Relaxed structures from a DFT study of Zn substituting for Ir at the Σ3 (111)[1-10] symmetric tilt grain boundary in CsCl-type IrAl

They can include metastable forms and reference structures, such as a clean host or a free molecule. Learned potentials proposed many of the starting structures, and made any amorphous part.

A periodic cell (Al64Ir63Zn), relaxed in r2SCAN:
128
Lattice="11.9744 0 0 0 11.9744 0 0 0 11.9744" pbc="T T T"
Ir 2.983 0 0.001
Ir 5.986 0 0
Ir 8.989 0 0
Ir 2.996 2.997 0.001
Ir 5.986 2.996 0.001
Ir 8.976 2.998 0.001
Ir 11.973 2.984 0.001
Ir 2.994 5.987 0
Ir 5.986 5.987 0
Ir 8.977 5.988 0
Ir 11.973 5.988 0
Ir 2.995 8.977 0
Ir 5.986 8.979 0
Ir 8.976 8.977 0
Ir 11.973 8.992 0
Zn 11.973 11.973 0
Al 1.495 1.498 1.497
Al 4.487 1.492 1.492
Al 7.484 1.492 1.492
Al 10.476 1.498 1.497
Al 1.49 4.489 1.492
Al 4.488 4.489 1.497
Al 7.484 4.49 1.497
Al 10.481 4.489 1.492
Al 1.49 7.485 1.492
Al 4.488 7.485 1.497
Al 7.484 7.485 1.497
Al 10.481 7.485 1.492
Al 1.496 10.477 1.498
Al 4.487 10.482 1.492
Al 7.484 10.482 1.492
Al 10.476 10.477 1.498
Ir 2.996 0 2.997
Ir 5.986 0 2.996
Ir 8.976 0 2.998
Ir 11.973 0 2.984
Ir 2.993 2.994 2.994
Ir 5.986 2.993 2.993
Ir 8.979 2.994 2.995
Ir 11.973 2.997 2.998
Ir 2.991 5.987 2.993
Ir 5.986 5.987 2.993
Ir 8.98 5.987 2.993
Ir 11.973 5.987 2.996
Ir 2.993 8.981 2.995
Ir 5.986 8.982 2.993
Ir 8.979 8.98 2.995
Ir 11.973 8.977 2.997
Al 1.49 1.492 4.489
Al 4.488 1.497 4.49
Al 7.484 1.497 4.49
Al 10.481 1.492 4.489
Al 1.495 4.489 4.49
Al 4.488 4.49 4.49
Al 7.483 4.49 4.49
Al 10.476 4.489 4.49
Al 1.495 7.485 4.49
Al 4.488 7.484 4.49
Al 7.483 7.484 4.49
Al 10.476 7.485 4.49
Al 1.49 10.482 4.489
Al 4.488 10.478 4.49
Al 7.484 10.478 4.49
Al 10.481 10.482 4.489
Ir 2.994 0 5.987
Ir 5.986 0 5.988
Ir 8.978 0 5.988
Ir 11.973 0 5.988
Ir 2.991 2.993 5.988
Ir 5.986 2.993 5.988
Ir 8.98 2.993 5.988
Ir 11.973 2.995 5.988
Ir 2.991 5.987 5.988
Ir 5.986 5.987 5.988
Ir 8.98 5.987 5.988
Ir 11.973 5.987 5.988
Ir 2.991 8.982 5.987
Ir 5.986 8.982 5.988
Ir 8.98 8.982 5.988
Ir 11.973 8.979 5.987
Al 1.49 1.492 7.486
Al 4.488 1.497 7.485
Al 7.483 1.497 7.485
Al 10.481 1.492 7.486
Al 1.495 4.489 7.486
Al 4.488 4.49 7.485
Al 7.483 4.49 7.485
Al 10.477 4.489 7.485
Al 1.495 7.485 7.485
Al 4.488 7.484 7.485
Al 7.483 7.484 7.485
Al 10.476 7.485 7.485
Al 1.49 10.482 7.486
Al 4.488 10.478 7.485
Al 7.483 10.478 7.485
Al 10.481 10.482 7.486
Ir 2.995 0 8.978
Ir 5.986 0 8.979
Ir 8.976 0 8.978
Ir 11.973 0 8.991
Ir 2.993 2.994 8.981
Ir 5.986 2.993 8.982
Ir 8.979 2.994 8.981
Ir 11.973 2.997 8.978
Ir 2.991 5.987 8.982
Ir 5.986 5.987 8.982
Ir 8.98 5.987 8.982
Ir 11.973 5.987 8.979
Ir 2.993 8.981 8.981
Ir 5.986 8.982 8.982
Ir 8.979 8.98 8.981
Ir 11.973 8.977 8.978
Al 1.495 1.498 10.478
Al 4.487 1.492 10.483
Al 7.484 1.492 10.483
Al 10.476 1.498 10.478
Al 1.49 4.489 10.483
Al 4.488 4.489 10.478
Al 7.484 4.489 10.478
Al 10.481 4.489 10.483
Al 1.49 7.485 10.483
Al 4.488 7.485 10.478
Al 7.484 7.485 10.478
Al 10.481 7.485 10.483
Al 1.496 10.477 10.478
Al 4.487 10.482 10.483
Al 7.484 10.482 10.483
Al 10.475 10.477 10.477

A periodic cell (Al64Ir63Zn), relaxed in r2SCAN with the first 20 atoms held:
128
Lattice="8.4672 0 0 4.2336 7.3328 0 0 0 28.9184" pbc="T T T"
Al 3.175 0.611 0
Al 7.409 0.611 0
Al 5.292 4.277 0
Al 9.526 4.277 0
Ir 3.175 3.055 1.289
Ir 7.409 3.055 1.289
Ir 5.292 6.722 1.289
Ir 9.526 6.722 1.289
Al 1.058 1.833 1.959
Al 5.292 1.833 1.959
Al 3.175 5.5 1.959
Al 7.409 5.5 1.959
Al 1.058 1.833 26.959
Al 5.292 1.833 26.959
Al 3.175 5.5 26.959
Al 7.409 5.5 26.959
Ir 3.175 3.055 27.63
Ir 7.409 3.055 27.63
Ir 5.292 6.722 27.63
Ir 9.526 6.722 27.63
Ir 3.175 0.611 2.97
Ir 7.409 0.61 2.972
Ir 5.291 4.277 2.971
Ir 9.526 4.277 2.972
Al 3.176 3.055 3.788
Al 7.409 3.055 3.784
Al 5.293 6.721 3.788
Al 9.526 6.721 3.788
Ir 1.059 1.833 4.665
Ir 5.292 1.833 4.665
Ir 3.176 5.499 4.666
Ir 7.409 5.499 4.664
Al 3.176 0.611 5.491
Al 7.41 0.609 5.494
Al 5.292 4.278 5.494
Al 9.528 4.278 5.494
Ir 3.177 3.057 6.386
Ir 7.41 3.055 6.376
Ir 5.292 6.721 6.386
Ir 9.528 6.721 6.387
Al 1.061 1.832 7.229
Al 5.293 1.833 7.229
Al 3.177 5.499 7.235
Al 7.41 5.5 7.229
Ir 3.177 0.611 8.082
Ir 7.411 0.612 8.093
Ir 5.295 4.277 8.093
Ir 9.527 4.277 8.093
Al 3.178 3.055 8.989
Al 7.411 3.055 8.952
Al 5.295 6.722 8.989
Al 9.528 6.722 8.989
Ir 1.067 1.83 9.803
Ir 5.288 1.829 9.803
Ir 3.179 5.5 9.819
Ir 7.412 5.506 9.803
Al 3.179 0.612 10.659
Al 7.412 0.587 10.684
Al 5.274 4.289 10.684
Al 9.549 4.289 10.683
Ir 7.411 3.055 11.448
Ir 3.178 2.993 11.566
Ir 5.35 6.754 11.567
Ir 9.474 6.753 11.566
Al 5.368 1.875 12.438
Al 9.454 1.876 12.438
Al 7.412 5.414 12.438
Al 3.177 5.5 12.515
Zn 3.179 0.612 13.203
Ir 7.412 0.622 13.172
Ir 5.304 4.272 13.172
Ir 9.519 4.272 13.172
Al 3.181 3.116 14.539
Al 7.417 3.06 14.492
Al 5.249 6.696 14.538
Al 9.58 6.696 14.539
Ir 3.178 0.614 15.677
Ir 7.413 0.614 15.761
Ir 5.295 4.281 15.761
Ir 9.53 4.281 15.761
Al 1.076 1.828 16.389
Al 5.281 1.828 16.389
Al 3.179 5.503 16.432
Al 7.412 5.519 16.388
Ir 3.179 3.062 17.419
Ir 7.412 3.059 17.413
Ir 5.294 6.724 17.419
Ir 9.532 6.723 17.419
Al 3.179 0.615 18.208
Al 7.412 0.62 18.248
Al 5.3 4.278 18.248
Al 9.524 4.278 18.248
Ir 1.066 1.834 19.111
Ir 5.29 1.833 19.111
Ir 3.179 5.503 19.122
Ir 7.412 5.508 19.111
Al 3.178 3.057 19.946
Al 7.411 3.058 19.938
Al 5.296 6.725 19.946
Al 9.527 6.725 19.946
Ir 3.177 0.613 20.828
Ir 7.411 0.615 20.834
Ir 5.296 4.279 20.834
Ir 9.527 4.279 20.834
Al 1.061 1.835 21.683
Al 5.293 1.835 21.682
Al 3.177 5.502 21.688
Al 7.411 5.503 21.682
Ir 3.177 3.057 22.538
Ir 7.41 3.057 22.538
Ir 5.294 6.724 22.539
Ir 9.527 6.724 22.538
Al 3.176 0.613 23.422
Al 7.41 0.613 23.425
Al 5.294 4.279 23.425
Al 9.526 4.279 23.425
Ir 1.059 1.834 24.255
Ir 5.292 1.834 24.255
Ir 3.176 5.501 24.256
Ir 7.41 5.501 24.255
Al 3.176 3.056 25.132
Al 7.409 3.056 25.131
Al 5.293 6.723 25.132
Al 9.526 6.723 25.132
Ir 3.175 0.612 25.948
Ir 7.409 0.611 25.948
Ir 5.292 4.278 25.948
Ir 9.525 4.278 25.948

A periodic cell (Al64Ir63Zn), relaxed in r2SCAN with the first 20 atoms held:
128
Lattice="8.4672 0 0 4.2336 7.3328 0 0 0 28.9184" pbc="T T T"
Al 3.175 0.611 0
Al 7.409 0.611 0
Al 5.292 4.277 0
Al 9.526 4.277 0
Ir 3.175 3.055 1.289
Ir 7.409 3.055 1.289
Ir 5.292 6.722 1.289
Ir 9.526 6.722 1.289
Al 1.058 1.833 1.959
Al 5.292 1.833 1.959
Al 3.175 5.5 1.959
Al 7.409 5.5 1.959
Al 1.058 1.833 26.959
Al 5.292 1.833 26.959
Al 3.175 5.5 26.959
Al 7.409 5.5 26.959
Ir 3.175 3.055 27.63
Ir 7.409 3.055 27.63
Ir 5.292 6.722 27.63
Ir 9.526 6.722 27.63
Ir 3.175 0.613 2.965
Ir 7.408 0.611 2.965
Ir 5.29 4.276 2.965
Ir 9.527 4.276 2.965
Al 3.175 3.055 3.788
Al 7.409 3.056 3.782
Al 5.293 6.721 3.782
Al 9.525 6.721 3.783
Ir 7.409 5.499 4.649
Ir 1.058 1.833 4.658
Ir 5.292 1.832 4.658
Ir 3.175 5.499 4.658
Al 3.175 0.612 5.488
Al 7.409 0.611 5.484
Al 5.291 4.276 5.488
Al 9.527 4.276 5.488
Ir 3.175 3.054 6.381
Ir 7.409 3.064 6.367
Ir 5.301 6.716 6.367
Ir 9.517 6.716 6.368
Al 1.057 1.831 7.227
Al 5.294 1.831 7.227
Al 3.176 5.501 7.227
Al 7.409 5.498 7.224
Ir 7.41 0.61 8.047
Ir 3.175 0.616 8.083
Ir 5.286 4.273 8.082
Ir 9.531 4.273 8.083
Al 7.409 3.047 8.952
Al 3.176 3.054 9.022
Al 5.286 6.724 8.952
Al 9.532 6.724 8.952
Ir 1.067 1.836 9.797
Ir 5.285 1.836 9.796
Ir 3.176 5.49 9.796
Ir 7.408 5.498 9.784
Al 3.176 0.625 10.664
Al 7.409 0.609 10.655
Al 5.277 4.267 10.662
Al 9.54 4.269 10.664
Ir 7.408 3.052 11.473
Ir 5.291 6.72 11.473
Ir 9.526 6.72 11.473
Zn 3.174 3.052 11.878
Al 5.344 1.798 12.513
Al 9.471 1.8 12.516
Al 7.408 5.497 12.458
Al 11.64 5.558 12.512
Ir 3.174 0.596 13.146
Ir 5.301 4.28 13.146
Ir 9.513 4.28 13.146
Ir 7.409 0.608 13.18
Al 7.417 3.068 14.501
Al 5.307 6.723 14.501
Al 9.523 6.721 14.502
Al 3.179 3.059 14.649
Ir 3.178 0.622 15.756
Ir 7.412 0.616 15.761
Ir 5.292 4.28 15.753
Ir 9.534 4.28 15.756
Al 5.296 1.837 16.433
Al 9.526 1.837 16.432
Al 7.412 5.504 16.387
Al 11.645 5.506 16.433
Ir 3.178 3.06 17.445
Ir 7.411 3.063 17.431
Ir 5.298 6.724 17.43
Ir 9.525 6.724 17.431
Al 5.295 4.281 18.249
Al 3.178 0.614 18.25
Al 7.411 0.615 18.253
Al 9.527 4.282 18.25
Ir 1.06 1.836 19.128
Ir 5.296 1.836 19.128
Ir 3.178 5.505 19.128
Ir 7.411 5.503 19.122
Al 3.177 3.059 19.962
Al 7.411 3.059 19.955
Al 5.294 6.725 19.955
Al 9.528 6.725 19.955
Ir 3.177 0.614 20.842
Ir 7.411 0.614 20.844
Ir 5.294 4.281 20.842
Ir 9.527 4.28 20.842
Al 1.059 1.835 21.694
Al 5.295 1.836 21.694
Al 3.177 5.503 21.694
Al 7.41 5.502 21.691
Ir 3.177 3.058 22.546
Ir 7.41 3.058 22.546
Ir 5.294 6.724 22.546
Ir 9.526 6.724 22.546
Al 3.176 0.613 23.431
Al 7.41 0.613 23.431
Al 5.293 4.28 23.431
Al 9.527 4.28 23.431
Ir 1.059 1.835 24.261
Ir 5.293 1.835 24.261
Ir 3.176 5.501 24.261
Ir 7.41 5.501 24.26
Al 3.176 3.057 25.136
Al 7.41 3.057 25.136
Al 5.293 6.723 25.136
Al 9.526 6.723 25.136
Ir 3.175 0.612 25.952
Ir 7.409 0.612 25.951
Ir 5.292 4.278 25.952
Ir 9.526 4.278 25.952

A slab (Al64Ir63Zn), relaxed in r2SCAN with the first 20 atoms held:
128
Lattice="8.4672 0 0 4.2336 7.3328 0 0 0 40.12" pbc="T T F"
Al 5.289 1.839 17.598
Al 9.523 1.839 17.598
Al 7.406 5.506 17.598
Al 11.639 5.506 17.598
Ir 3.172 3.061 18.259
Ir 7.406 3.061 18.259
Ir 5.289 6.728 18.259
Ir 9.523 6.728 18.259
Al 3.172 0.617 19.563
Al 7.406 0.617 19.563
Al 5.289 4.283 19.563
Al 9.523 4.283 19.563
Ir 3.172 3.061 20.841
Ir 7.406 3.061 20.841
Ir 5.289 6.728 20.841
Ir 9.523 6.728 20.841
Al 5.289 1.839 21.519
Al 9.523 1.839 21.519
Al 7.406 5.506 21.519
Al 11.639 5.506 21.519
Zn 3.186 0.622 6.531
Ir 7.421 0.615 6.493
Ir 5.296 4.293 6.495
Ir 9.545 4.294 6.495
Al 3.187 5.51 7.04
Al 5.385 1.891 7.099
Al 9.455 1.892 7.099
Al 7.421 5.415 7.096
Ir 3.187 2.969 7.974
Ir 5.387 6.781 7.976
Ir 9.454 6.781 7.976
Ir 7.42 3.066 8.084
Al 7.42 0.597 8.871
Al 5.282 4.299 8.871
Al 9.557 4.299 8.871
Al 3.186 0.621 8.988
Ir 3.185 5.51 9.741
Ir 1.068 1.844 9.758
Ir 5.303 1.844 9.758
Ir 7.419 5.509 9.757
Al 3.184 3.068 10.544
Al 5.299 6.73 10.545
Al 9.537 6.73 10.545
Al 7.418 3.065 10.584
Ir 3.183 0.621 11.502
Ir 7.417 0.62 11.471
Ir 5.3 4.287 11.47
Ir 9.534 4.287 11.47
Al 5.301 1.844 12.323
Al 9.53 1.844 12.323
Al 3.182 5.509 12.318
Al 7.416 5.506 12.322
Ir 3.181 3.066 13.17
Ir 7.414 3.064 13.181
Ir 5.296 6.729 13.171
Ir 9.533 6.729 13.171
Al 3.179 0.62 14.072
Al 7.413 0.618 14.058
Al 5.294 4.287 14.058
Al 9.532 4.287 14.058
Ir 5.295 1.842 14.89
Ir 9.528 1.842 14.89
Ir 7.412 5.508 14.89
Ir 11.645 5.508 14.887
Al 3.176 3.063 15.762
Al 7.41 3.063 15.767
Al 5.293 6.729 15.762
Al 9.527 6.729 15.762
Ir 3.175 0.619 16.585
Ir 7.409 0.618 16.58
Ir 5.291 4.285 16.58
Ir 9.526 4.285 16.58
Ir 3.172 0.62 22.522
Ir 7.406 0.62 22.522
Ir 5.289 4.286 22.521
Ir 9.523 4.286 22.521
Al 3.172 3.064 23.339
Al 7.406 3.064 23.339
Al 5.289 6.73 23.339
Al 9.523 6.73 23.339
Ir 5.289 1.844 24.214
Ir 9.523 1.844 24.214
Ir 7.406 5.51 24.214
Ir 11.64 5.51 24.214
Al 3.172 0.622 25.048
Al 7.406 0.622 25.048
Al 5.289 4.289 25.048
Al 9.523 4.289 25.048
Ir 3.172 3.068 25.925
Ir 7.406 3.068 25.925
Ir 5.289 6.734 25.925
Ir 9.523 6.734 25.925
Al 5.289 1.846 26.792
Al 9.523 1.846 26.792
Al 7.406 5.513 26.792
Al 11.64 5.513 26.792
Ir 3.172 0.625 27.633
Ir 7.406 0.625 27.633
Ir 5.289 4.291 27.633
Ir 9.523 4.291 27.633
Al 3.172 3.07 28.511
Al 7.406 3.07 28.511
Al 5.289 6.736 28.511
Al 9.523 6.736 28.511
Ir 5.289 1.848 29.348
Ir 9.523 1.848 29.348
Ir 7.406 5.514 29.348
Ir 11.64 5.514 29.348
Al 3.172 0.627 30.261
Al 7.406 0.627 30.261
Al 5.289 4.293 30.261
Al 9.523 4.293 30.261
Ir 3.172 3.071 31.019
Ir 7.406 3.071 31.019
Ir 5.289 6.738 31.019
Ir 9.523 6.738 31.019
Al 5.289 1.852 32.159
Al 9.523 1.852 32.159
Al 7.406 5.518 32.159
Al 11.64 5.518 32.159
Ir 3.173 0.63 32.75
Ir 7.406 0.63 32.75
Ir 5.289 4.297 32.75
Ir 9.523 4.297 32.75
Al 3.173 3.071 33.625
Al 7.406 3.071 33.625
Al 5.289 6.737 33.625
Al 9.523 6.737 33.625

A slab (Al64Ir63Zn), relaxed in r2SCAN with the first 20 atoms held:
128
Lattice="8.4672 0 0 4.2336 7.3328 0 0 0 40.12" pbc="T T F"
Al 5.289 1.839 17.598
Al 9.523 1.839 17.598
Al 7.406 5.506 17.598
Al 11.639 5.506 17.598
Ir 3.172 3.061 18.259
Ir 7.406 3.061 18.259
Ir 5.289 6.728 18.259
Ir 9.523 6.728 18.259
Al 3.172 0.617 19.563
Al 7.406 0.617 19.563
Al 5.289 4.283 19.563
Al 9.523 4.283 19.563
Ir 3.172 3.061 20.841
Ir 7.406 3.061 20.841
Ir 5.289 6.728 20.841
Ir 9.523 6.728 20.841
Al 5.289 1.839 21.519
Al 9.523 1.839 21.519
Al 7.406 5.506 21.519
Al 11.639 5.506 21.519
Zn 3.171 3.064 5.837
Ir 3.171 0.625 6.474
Ir 7.405 0.619 6.525
Ir 5.283 4.281 6.474
Ir 9.526 4.281 6.474
Al 5.285 1.841 7.147
Al 9.524 1.841 7.147
Al 7.405 5.507 7.093
Al 11.638 5.503 7.145
Ir 7.405 3.084 8.046
Ir 5.306 6.717 8.045
Ir 9.503 6.717 8.045
Al 7.405 0.617 8.917
Al 3.171 0.727 8.858
Al 5.193 4.229 8.858
Al 9.617 4.229 8.858
Ir 7.405 5.507 9.749
Ir 5.295 1.835 9.777
Ir 9.514 1.836 9.776
Ir 11.638 5.515 9.776
Al 3.171 3.062 10.459
Al 7.405 3.07 10.572
Al 5.295 6.724 10.571
Al 9.515 6.724 10.571
Ir 3.171 0.624 11.471
Ir 7.405 0.618 11.522
Ir 5.283 4.281 11.472
Ir 9.527 4.281 11.472
Al 5.292 1.838 12.328
Al 9.518 1.838 12.328
Al 7.405 5.506 12.309
Al 11.639 5.51 12.327
Ir 3.171 3.062 13.164
Ir 7.405 3.074 13.184
Ir 5.299 6.722 13.184
Ir 9.511 6.722 13.184
Al 3.172 0.618 14.057
Al 7.405 0.617 14.067
Al 5.288 4.284 14.057
Al 9.523 4.284 14.057
Ir 5.288 1.84 14.894
Ir 9.522 1.84 14.894
Ir 7.405 5.506 14.9
Ir 11.639 5.506 14.894
Al 3.172 3.062 15.755
Al 7.405 3.064 15.764
Al 5.291 6.726 15.763
Al 9.52 6.726 15.763
Ir 3.172 0.62 16.585
Ir 7.406 0.618 16.585
Ir 5.287 4.283 16.586
Ir 9.524 4.283 16.585
Ir 3.172 0.617 22.522
Ir 7.406 0.617 22.522
Ir 5.289 4.283 22.522
Ir 9.523 4.283 22.522
Al 3.172 3.059 23.339
Al 7.406 3.059 23.339
Al 5.289 6.726 23.339
Al 9.523 6.726 23.339
Ir 5.289 1.837 24.214
Ir 9.523 1.837 24.214
Ir 7.406 5.504 24.214
Ir 11.639 5.504 24.214
Al 3.172 0.615 25.048
Al 7.406 0.615 25.048
Al 5.289 4.281 25.048
Al 9.523 4.281 25.048
Ir 3.172 3.058 25.925
Ir 7.406 3.058 25.925
Ir 5.289 6.725 25.925
Ir 9.523 6.725 25.925
Al 5.289 1.835 26.792
Al 9.523 1.835 26.792
Al 7.406 5.502 26.792
Al 11.639 5.502 26.792
Ir 3.172 0.612 27.633
Ir 7.406 0.612 27.633
Ir 5.289 4.279 27.633
Ir 9.523 4.279 27.633
Al 3.172 3.056 28.511
Al 7.406 3.057 28.511
Al 5.289 6.723 28.511
Al 9.523 6.723 28.511
Ir 5.289 1.833 29.348
Ir 9.523 1.833 29.348
Ir 7.406 5.5 29.348
Ir 11.639 5.5 29.348
Al 3.172 0.612 30.261
Al 7.406 0.612 30.261
Al 5.289 4.278 30.261
Al 9.523 4.278 30.261
Ir 3.172 3.055 31.019
Ir 7.406 3.055 31.019
Ir 5.289 6.722 31.019
Ir 9.523 6.722 31.019
Al 5.289 1.835 32.159
Al 9.523 1.835 32.16
Al 7.406 5.501 32.159
Al 11.639 5.501 32.16
Ir 3.172 0.613 32.75
Ir 7.406 0.613 32.75
Ir 5.289 4.28 32.75
Ir 9.523 4.28 32.75
Al 3.172 3.054 33.625
Al 7.406 3.054 33.625
Al 5.289 6.72 33.625
Al 9.523 6.72 33.625

A slab (Al64Ir63Zn), relaxed in r2SCAN with the first 20 atoms held:
128
Lattice="8.4672 0 0 4.2336 7.3328 0 0 0 40.12" pbc="T T F"
Al 5.289 1.839 17.598
Al 9.523 1.839 17.598
Al 7.406 5.506 17.598
Al 11.639 5.506 17.598
Ir 3.172 3.061 18.259
Ir 7.406 3.061 18.259
Ir 5.289 6.728 18.259
Ir 9.523 6.728 18.259
Al 3.172 0.617 19.563
Al 7.406 0.617 19.563
Al 5.289 4.283 19.563
Al 9.523 4.283 19.563
Ir 3.172 3.061 20.841
Ir 7.406 3.061 20.841
Ir 5.289 6.728 20.841
Ir 9.523 6.728 20.841
Al 5.289 1.839 21.519
Al 9.523 1.839 21.519
Al 7.406 5.506 21.519
Al 11.639 5.506 21.519
Ir 7.406 0.646 6.526
Ir 5.316 4.267 6.528
Ir 9.496 4.268 6.528
Al 11.64 5.504 7.024
Al 1.083 1.822 7.106
Al 5.262 1.822 7.106
Al 7.406 5.537 7.105
Ir 3.173 3.035 8.039
Ir 5.31 6.738 8.04
Ir 9.502 6.738 8.04
Ir 7.406 3.06 8.085
Al 3.173 0.615 8.682
Al 7.406 0.615 8.904
Al 5.289 4.281 8.904
Al 9.524 4.281 8.904
Ir 1.066 1.831 9.768
Ir 5.279 1.831 9.768
Ir 7.406 5.517 9.767
Ir 11.64 5.503 9.801
Al 3.173 3.053 10.561
Al 7.406 3.059 10.574
Al 5.295 6.729 10.561
Al 9.517 6.729 10.561
Ir 3.173 0.616 11.466
Ir 7.406 0.621 11.489
Ir 5.295 4.278 11.489
Ir 9.518 4.279 11.489
Al 1.059 1.835 12.321
Al 5.286 1.835 12.321
Al 7.406 5.508 12.321
Al 11.64 5.504 12.331
Ir 3.172 3.062 13.177
Ir 7.406 3.06 13.188
Ir 5.288 6.725 13.177
Ir 9.524 6.725 13.177
Al 3.172 0.616 14.047
Al 7.406 0.617 14.064
Al 5.29 4.282 14.064
Al 9.522 4.282 14.064
Ir 5.288 1.837 14.894
Ir 9.524 1.837 14.894
Ir 7.406 5.507 14.894
Ir 11.64 5.505 14.896
Al 3.172 3.059 15.763
Al 7.406 3.061 15.765
Al 5.29 6.727 15.763
Al 9.522 6.727 15.763
Ir 3.172 0.617 16.582
Ir 7.406 0.617 16.586
Ir 5.289 4.284 16.586
Ir 9.523 4.284 16.585
Ir 3.173 0.617 22.524
Ir 7.406 0.617 22.522
Ir 5.289 4.283 22.523
Ir 9.523 4.283 22.523
Al 3.173 3.06 23.339
Al 7.406 3.059 23.337
Al 5.288 6.727 23.337
Al 9.524 6.727 23.337
Ir 5.289 1.838 24.218
Ir 9.523 1.838 24.218
Ir 7.406 5.505 24.211
Ir 11.64 5.504 24.217
Al 3.173 0.617 25.048
Al 7.406 0.615 25.043
Al 5.288 4.281 25.048
Al 9.525 4.281 25.048
Ir 3.173 3.059 25.932
Ir 7.406 3.055 25.929
Ir 5.286 6.727 25.929
Ir 9.527 6.727 25.929
Al 5.286 1.838 26.793
Al 9.527 1.838 26.793
Al 7.407 5.502 26.757
Al 11.64 5.498 26.792
Ir 3.173 0.613 27.64
Ir 7.407 0.613 27.641
Ir 5.289 4.279 27.639
Ir 9.524 4.279 27.639
Al 3.173 3.056 28.517
Al 7.407 3.051 28.509
Al 5.285 6.726 28.509
Al 9.528 6.726 28.509
Ir 7.407 5.5 29.302
Ir 1.065 1.838 29.366
Ir 5.281 1.838 29.366
Ir 3.173 5.489 29.366
Al 7.407 0.611 30.238
Al 3.173 0.618 30.28
Al 5.285 4.275 30.278
Al 9.528 4.275 30.278
Ir 7.407 3.044 31.036
Ir 5.281 6.726 31.035
Ir 9.532 6.726 31.035
Ir 3.173 3.055 31.077
Al 7.407 5.5 31.8
Al 1.073 1.844 32.178
Al 5.274 1.844 32.178
Al 3.173 5.483 32.177
Ir 7.407 0.612 32.732
Ir 3.173 0.558 32.823
Ir 5.337 4.305 32.82
Ir 9.476 4.305 32.82
Al 7.407 2.942 33.638
Al 3.173 3.05 33.635
Al 5.19 6.774 33.636
Al 9.623 6.774 33.636
Zn 7.406 5.502 34.261
